Calculated properties

When GaAlBSb3 (Imm2) is calculated with GGA-PBEsol, the volume is 25.0 Å³/atom.